Compound & Symmetry & Case & Functional & Result \\
\hline
ClN$_{2}$PTa$_{2}$ & Pc & under biaxial strain of +1% in the (010) plane & DFT-PBE & longest distance from P to its first shell of neighbours 2.543 Å; strain normal to the (010) plane -0.533 % \\
C$_{5}$Ta$_{6}$ & C2/m & lattice parameters set to Mo$_{6}$C$_{5}$ values & WC & theoretical band gap 0.00 eV \\